First-principles data

1. one Pd atom on a free-standing trigonal-prismatic (1H) WSe₂ monolayer lacking one Se atom in the upper face and the Se atom directly beneath it: r2SCAN+rVV10 (remark: this method missed its lab check) binding strength at the deepest site, measured from the isolated atom (positive if bound) 4.31 eV, transition-state energy relative to the isolated atom, for passage through the sheet -1.35 eV, lowest-energy-site energy with respect to bulk palladium 0.13 eV, ΔETS for passing through the sheet (ref. bulk Pd) 3.09 eV, ΔE at the most stable site, relative to an adatom on the defect-free sheet -2.05 eV, energy difference between the penetration transition state and an adatom on the pristine sheet, positive if the transition state is higher 0.91 eV